Simulation summary

compound  case  functional  remark  result
otherwise clean Si0.5Ge0.5(001)-2×1, strained to the lattice of Si (−2.0%)  reaction NH* → N* + H* (decomposition of an adsorbed fragment; the group's H moves to a surface Ge atom that is two bonds from its site) bridging the two atoms of one dimer (Si and Si), 2.36 nm² cell  r²SCAN+rVV10  one random arrangement of the alloy  zero-point correction to the activation barrier -0.16 eV
clean Ge(001)-(2×1) apart from the reaction site  reaction Br* + H* → HBr(g) (recombinative desorption) at the two atoms of one dimer (Ge-Br and Sn-H), A = 2.56 nm² per surface cell  r²SCAN+rVV10  -  zero-point correction to the activation barrier -0.06 eV; zero-point correction to the reaction energy (to the separated products) -0.04 eV
(10-14) CoCl2  ligand transfer Cl* + Al(CH3)3 → CH3* + AlCl(CH3)2, which hands CH3 to a top Co atom (originally bonded to 5 Cl), surface area of 1.49 nm² per cell  r²SCAN+rVV10  -  zero-point correction to the activation barrier (from the adsorbed state) -0.04 eV; zero-point correction to the transition-state energy (relative to the separated reactants) -0.02 eV; zero-point correction to the adsorption energy before reaction 0.02 eV; zero-point correction to the reaction energy (from the separated reactants to the separated products) 0.00 eV
amorphous Si2N2O surface with 1.7 NH2/nm², 3.4 OH/nm² and 3.4 NH/nm²  etch step (*N)(*O)2Si(OH) + H2O(g) → (*O)2Si(OH)2 + *NH (H2O breaking the Si-N back bond, with a neighbouring group of the surface as the proton's relay), initial coordination shell of the reacting Si: 3 O at 1.62, 1.63 and 1.63 Å plus 1 N at 1.71 Å, scissile bond 1.71 Å, supercell area 1.18 nm²  r²SCAN+rVV10  one patch of a glass that a learned potential made; one site of one small amorphous model; the surface is metastable, as it has a lower form  zero-point correction to the activation barrier (from the adsorbed state) -0.05 eV; zero-point correction to the transition-state energy (relative to the separated reactants) 0.09 eV; zero-point correction to the adsorption energy before reaction 0.14 eV
bare GaAs(110)  reaction AlMe3 → AlMe2* + Me* (dissociative adsorption), 1.35 nm² cell  r²SCAN+rVV10  -  zero-point correction to the activation barrier (from the adsorbed state) -0.01 eV; zero-point correction to the transition-state energy (relative to the separated reactants) 0.06 eV; zero-point correction to the adsorption energy before reaction 0.08 eV; zero-point correction to the reaction energy (from the separated reactants to the product) 0.07 eV
clean (110) surface of W  reaction Me* + H* → CH4 (ligand's removal by adsorbed hydrogen; following CH4 → Me* + H*), A = 1.13 nm² per surface cell  r²SCAN+rVV10  -  zero-point correction to the activation barrier (from an intermediate) 0.00 eV; zero-point correction to the reaction energy (to the separated products) 0.11 eV
(0001)-oriented beta-Si3N4 with surface concentrations of 6.0 NH2/nm2 and 6.0 NH/nm2  reaction N-H* + ZrCp(NMe2)3 → N-Zr(NMe2)3* + CpH (first ligand exchange), in-plane supercell area of 1.50 nm²  r²SCAN+rVV10  -  zero-point correction to the activation barrier (from the adsorbed state) -0.18 eV; zero-point correction to the transition-state energy (relative to the separated reactants) -0.18 eV; zero-point correction to the adsorption energy before reaction 0.00 eV; zero-point correction to the reaction energy (from the separated reactants to the separated products) -0.07 eV
fluorinated wurtzite ZnO(10-10), with 11.9 F per nm²  ligand transfer F* + Al(CH3)2(OCH3) → OCH3* + AlF(CH3)2, which hands OCH3 to a top Zn atom (originally bonded to 4 F and 1 O), 1.34 nm² cell  r²SCAN+rVV10  the surface is metastable, as it has a lower form  zero-point correction to the activation barrier (from the adsorbed state) -0.02 eV; zero-point correction to the transition-state energy (relative to the separated reactants) -0.01 eV; zero-point correction to the adsorption energy before reaction 0.01 eV
(110) ZnF2  ligand transfer F* + AlCl(CH3)2 → CH3* + AlFCl(CH3), which hands CH3 to a top Zn atom (originally bonded to 5 F; already with 1 CH3 in place of as many F), surface area of 1.65 nm² per cell  r²SCAN+rVV10  -  zero-point correction to the activation barrier (from the adsorbed state) 0.00 eV; zero-point correction to the transition-state energy (relative to the separated reactants) 0.04 eV; zero-point correction to the adsorption energy before reaction 0.03 eV
clean (111) surface of Rh  reaction Cl* + AlMe2* → AlMe2Cl (ligand's removal by a reducing agent's fragment; following AlMe2Cl → AlMe2* + Cl*; the grafted Al is bonded to three Rh of the surface), A = 0.99 nm² per surface cell  r²SCAN+rVV10  r2SCAN+rVV10's magnetism here may be an artefact  zero-point correction to the activation barrier -0.01 eV; zero-point correction to the reaction energy (to the separated products) -0.02 eV
α-cristobalite SiO2(101) surface with 4.9 single silanol groups/nm²  reaction O-H* + O-Ta(NMe2)4* → (O)2Ta(NMe2)3* + HNMe2 (later ligand exchange; following O-H* + Ta(NMe2)5 → O-Ta(NMe2)4* + HNMe2; the grafted Ta is bonded to one O of the surface), in-plane supercell area of 1.63 nm²  r²SCAN+rVV10  -  zero-point correction to the activation barrier (from an intermediate) 0.00 eV; zero-point correction to the reaction energy (to the separated products) 0.00 eV
β-ZrF4(-111)  ligand transfer F* + AlCl(CH3)2 → Cl* + AlF(CH3)2, which hands Cl to a top Zr atom (originally bonded to 6 F), 1.80 nm² cell  r²SCAN+rVV10  -  zero-point correction to the activation barrier (from the adsorbed state) -0.01 eV; zero-point correction to the transition-state energy (relative to the separated reactants) 0.04 eV; zero-point correction to the adsorption energy before reaction 0.05 eV; zero-point correction to the reaction energy (from the separated reactants to the separated products) 0.00 eV
H-saturated Si(100)-(2×1) dimer surface, one H per dimer atom  reaction Si-H* + Mn(EtCp)2 → Si-Mn(EtCp)* + EtCpH (ligand exchange on a hydrogen-ended surface), A = 1.18 nm² per surface cell  r²SCAN+rVV10  its electronic state is in doubt; the saddle covers only a later part of the step  zero-point correction to the activation barrier (from the adsorbed state) -0.02 eV
pristine rutile GeO2(110)  etch step *GeCl2 + HCl(g) → *GeCl2-Cl + H (on 1 O) (HCl splitting its H-Cl bond; once the site has reacted with 2 HCl), simulation cell of 1.07 nm²  r²SCAN+rVV10  sensitive to the slab's thickness  zero-point correction to the activation barrier (from the adsorbed state) -0.06 eV; zero-point correction to the transition-state energy (relative to the separated reactants) 0.00 eV; zero-point correction to the adsorption energy before reaction 0.05 eV
OH-terminated anatase TiO2(001) with 4.7 terminal OH groups per nm²  reaction O-Ti(OMe)3* + H2O → O-Ti(OH)(OMe)2* + MeOH (co-reactant's ligand exchange; following O-H* + Ti(OMe)4 → O-Ti(OMe)3* + MeOH; the grafted Ti is bonded to one O and one OH of the surface), A = 1.28 nm² per surface cell  r²SCAN+rVV10  the saddle covers only a later part of the step  zero-point correction to the activation barrier (from the adsorbed state) -0.07 eV; zero-point correction to the transition-state energy (relative to the separated reactants) 0.05 eV
aminated m-HfO2(001) with 3.8 bridging NH2 and 3.8 bridging OH per nm²  etch step *Hf + *OH + HF(g) + H2O(g) → *Hf-F + H2O(g) + H2O(g) (HF turning OH into H2O, with H2O as the proton's relay), surface area of 1.06 nm² per cell  r²SCAN+rVV10  the path doesn't form the gaseous product; the surface is metastable, as it has a lower form  zero-point correction to the activation barrier (from the adsorbed state) -0.10 eV; zero-point correction to the transition-state energy (relative to the separated reactants) 0.08 eV
surface-fluorinated α-Al2O3(0001), 10.2 F nm⁻²  ligand transfer F* + AlCl(CH3)2 → CH3* + AlFCl(CH3), which hands CH3 to a top Al atom (originally bonded to 2 O and 2 F; already with 2 CH3 in place of as many F), surface area of 1.37 nm² per cell  r²SCAN+rVV10  the starting surface has a lower form  zero-point correction to the activation barrier (from the adsorbed state) 0.02 eV; zero-point correction to the transition-state energy (relative to the separated reactants) 0.05 eV; zero-point correction to the adsorption energy before reaction 0.03 eV
clean (0001) surface of Ti  reaction Ti(NMe2)4 → Ti(NMe2)3* + NMe2* (dissociative adsorption), A = 1.19 nm² per surface cell  r²SCAN+rVV10  its electronic state is in doubt; r2SCAN+rVV10's magnetism here may be an artefact; the saddle covers only a later part of the step  zero-point correction to the activation barrier (from the start of the path) 0.00 eV
clean Si(001)-2×1, with its top layer of As  reaction In (adatom) + As (top layer) → In (top layer) + As (adatom) (an adatom's exchange into the top layer), 2.36 nm² cell  r²SCAN+rVV10  -  zero-point correction to the activation barrier -0.01 eV; zero-point correction to the reaction energy 0.00 eV
clean (10-10) face of InN  reaction N2H4(g) → N2H3* + H* (dissociative adsorption; N2H3 goes to the In atom and H to the N atom) at two top atoms that face each other across a trough (bare In and bare N), A = 1.61 nm² per surface cell  r²SCAN+rVV10  -  zero-point correction to the activation barrier (from the adsorbed state) -0.13 eV; zero-point correction to the transition-state energy (relative to the separated reactants) -0.07 eV; zero-point correction to the adsorption energy before reaction 0.06 eV; zero-point correction to the reaction energy (from the separated reactants to the product) 0.04 eV
clean GaP(001)-2×4 with mixed dimers  reaction Ga(C2H5)3(g) → Ga(C2H5)2* + C2H5* (dissociative adsorption; Ga(C2H5)2 goes to the P atom and C2H5 to the Ga atom) at the two atoms of one dimer (bare Ga and bare P), 2.36 nm² cell  r²SCAN+rVV10  -  zero-point correction to the activation barrier (from the adsorbed state) -0.02 eV; zero-point correction to the transition-state energy (relative to the separated reactants) -0.01 eV; zero-point correction to the adsorption energy before reaction 0.01 eV; zero-point correction to the reaction energy (from the separated reactants to the product) 0.02 eV
Cl-terminated Ge(001)-(2×1) except at the reaction site  reaction SiH3Cl(g) → SiH3* + Cl* (dissociative adsorption) at the two atoms of one dimer (bare Ge and bare Ge), A = 2.56 nm² per surface cell  r²SCAN+rVV10  -  zero-point correction to the activation barrier (from the adsorbed state) -0.01 eV; zero-point correction to the transition-state energy (relative to the separated reactants) 0.02 eV; zero-point correction to the adsorption energy before reaction 0.03 eV; zero-point correction to the reaction energy (from the separated reactants to the product) 0.02 eV
otherwise bare AlN(10-10)  reaction H2O(g) + Cl* → OH* + HCl(g) (exchange with a surface group; the molecule's H atom bonds to the surface group's Cl atom, and the rest of the molecule stays on the surface) at a surface Al atom, with an H-terminated N neighbour, 1.23 nm² supercell  r²SCAN+rVV10  the saddle may be that of another motion  zero-point correction to the activation barrier (from the adsorbed state) -0.02 eV; zero-point correction to the transition-state energy (relative to the separated reactants) -0.02 eV
bare Al(111)  reaction GeH4 → GeH3* + H* (dissociative adsorption), 1.10 nm² cell  r²SCAN+rVV10  -  zero-point correction to the activation barrier (from the adsorbed state) -0.11 eV; zero-point correction to the transition-state energy (relative to the separated reactants) -0.10 eV; zero-point correction to the adsorption energy before reaction 0.01 eV; zero-point correction to the reaction energy (from the separated reactants to the product) -0.06 eV